DFT (r2SCAN) run on Pt2CuSn4 in R-3m, No. 166, 119Sn Mössbauer spectroscopy finished: average Mössbauer isomer shift (IS) referenced to CaSnO3 or SnO2 = 1.97 mm/s
DFT (r2SCAN) run on Ca4IrGa3 in Pmm2, No. 25 finished: mean Bader basin volume V_Bader of Ca = 15.8 Å^3, mean Bader basin volume V_Bader of Ir = 37.8 Å^3, mean Bader basin volume V_Bader of Ga = 33.5 Å^3